Computed values

formula  symmetry  system  theory  workfunction [eV]
Cr$_2$SSe$_2$  P$\bar{1}$, No. 2  (321) surface  r2SCAN+rVV10  5.4
RhTe$_2$V  P2$_1$/m, No. 11  (110) surface  r2SCAN+rVV10  4.5
AsTi  P6$_3$/mmc, No. 194  (10$\bar{1}$0) surface  DFT-PBEsol  4.4
Fe$_3$Lu  R$\bar{3}$m, No. 166  (10$\bar{1}$1) surface  DFT-r2SCAN  3.3
As$_3$AuTh$_4$  R$\bar{3}$m, No. 166  (01$\bar{1}$5) surface  r2SCAN+rVV10  3.1
CoRe$_3$  Pm$\bar{3}$n, No. 223  (110) surface, NSP calculation  DFT-PBEsol  4.8
CSb$_2$Te$_2$V$_6$  R$\bar{3}$m, No. 166  (0001) surface  DFT-PBEsol  4.7
In$_3$Na  Pnma, No. 62  (211) surface  DFT-r2SCAN  3.7
Ni$_9$Sn  P4/m, No. 83  (100) surface  DFT-r2SCAN  4.6
InSn3Sb  C2/m  (201) surface  r2SCAN+rVV10  4.5
FeSb$_3$Ti$_5$  P6$_3$/mcm, No. 193  (11$\bar{2}$0) surface  DFT-r2SCAN  4.2
FeMn$_3$  R$\bar{3}$m, No. 166  (10$\bar{1}$4) surface  DFT-r2SCAN  4.7